Computed values

MnCuCo4Sn2 (P4/mmm) by r2SCAN (remark: doubtful: it relaxed to a cell whose proportions differ from the given one's by over 8%) → density of states within about 0.4 eV of the Fermi level 0.627 states/eV per atom, spin polarisation near the Fermi level -30.36 %, largest spin moment on one atom 3.529 μB
Y5Ge2O12 (C2/m), -3.6% [100] uniaxial strain by r2SCAN → volume 12.6 Å³ per atom
Sr2Au3Ag4 (Fmmm), -0.75% [001] uniaxial strain by optB88-vdW → density of states within about 0.2 eV of the Fermi level 0.339 states/eV per atom
Cu6TaVTe8 (P-4m2) by MACE-MPA-0 (machine-learned potential) → energy of formation -0.28 eV per atom
Hf4Fe3Pt (P4/mmm) by LDA → energy of formation -0.58 eV per atom
Y2Si2O7 (Fd-3m), -1% [110] uniaxial strain by SCAN (remark: doubtful) → hole mass (harmonic mean over directions) 1.493 m_e
NpOs2Si2 (I4/mmm) by LDA (VWN) → net moment 0.64 μB per atom
MnCu2 (Immm) by PBEsol → density 8.402 g/cm³, mean distance to the nearest neighbour 2.525 Å, lattice constant a 2.740 Å, lattice constant b 3.377 Å, lattice constant c 7.777 Å, mean distance from the Mn site to its 12 nearest neighbours 2.578 Å